{"compound": "Li₃Ca₂AlAs₂Se₂", "space_group": "No. 10", "method": "r²SCAN+rVV10", "mass per unit volume [g/cm³]": 3.47, "energy above the convex hull of competing phases [meV atom⁻¹]": -9, "cohesive energy [eV per atom]": 3.87}
{"compound": "In₃₂Sb₂Te₁₅S₃₁", "space_group": "No. 1", "method": "HSEsol", "mean atomic volume [Å3/atom]": 31.1}
{"compound": "Na2ZnGeO4", "space_group": "Pc", "method": "r2SCAN", "mass per unit volume [g/cm³]": 3.89, "energy above the convex hull of competing phases [meV atom⁻¹]": -20, "cohesive energy [eV per atom]": 4.25}
{"compound": "WB₂O₆", "space_group": "No. 31", "method": "r2SCAN", "mean atomic volume [Å3/atom]": 12.2}